First-principles data

Compound; Symmetry; System; Theory; Principal ¹³C hyperfine coupling constant of smallest magnitude [MHz]; Principal ¹³C hyperfine coupling constant of intermediate magnitude [MHz]; ¹³C hyperfine principal value Azz (largest in magnitude) [MHz]; Part of the ¹³C hyperfine constant a_iso due to core-electron spin polarization [MHz]
carbon; Fd-3m; Fe_C, charge +1, spin 1/2, about D2d symmetry, nucleus: C with 4 C at 1.51 to 1.55 Å, 2.54 Å from the atom with the most spin, mean of 4 alike; DFT-HSE06; 16.7; 16.7; 24.7; -1.58
4H-silicon carbide; -; defect pair of silicon-site vanadium and carbon-site chlorine, 4H polytype, charge 0, spin 1, on the quasi-cubic site of C and the quasi-cubic site of Si, about Cs symmetry, nucleus: C with 4 Si at 1.87 to 1.89 Å, 4.04 Å from the atom with the most spin, mean of 4 alike; DFT-HSE06; 2.39; 2.53; 3.90; -0.23